Computed values

| Crystal | Method | Grain boundary segregation energy per defect [eV] | Grain boundary energy per unit area [J m⁻²] | Grain boundary expansion [Å] |
|---|---|---|---|---|
| second variant of the (10-14) grain boundary in ruthenium with carbon occupying interstice 2 | PET-MAD (a learned potential) | -1.62 | 0.662 | 0.330 |
| a (20-23) grain boundary in Ru with S in hole 3 and S for its roomy atom | PET-MAD (a learned potential) | -0.991 | 0.469 | 1.15 |